[r²SCAN+U+rVV10] ScNi4Bi3O12 [P1, No. 1]: volume = 11.1 A^3/atom
[DFT-r2SCAN] TiBi2O5(310) [Cmc2_1, No. 36]: surface energy γ = 0.63 J/m^2
[DFT-r2SCAN] GaZn2AgS4(001) [I-42m, No. 121]: surface energy γ = 0.63 J/m^2
[DFT-r2SCAN] Ba3As2O8 [R-3m, No. 166]: E_f = -2.52 eV atom⁻¹ [lab value: formation enthalpy -3421.7 kJ/mol (298.15 K)]
[the study of a defect (r²SCAN, against HSE06's band edges)] 2H-SiC, Ni at the Si position: energy of formation of the defect with the Fermi energy at the gap centre, in the growth limit that favours it = 4.01 eV
[r²SCAN+rVV10, for its lowest face] AgAsS2 [R-3, No. 148]: γs = 0.33 J/m^2, ionisation potential (IP) of the facet = 5.28 eV
[DFT-r2SCAN] Al3Mn4 [C2/m, No. 12]: volume = 14.4 A^3/atom
[RPA on RPBE's orbitals, for r²SCAN+rVV10's lowest face] Tl2NbTi3C2 [P3m1, No. 156]: E_surf (RPA) = 1.95 J/m^2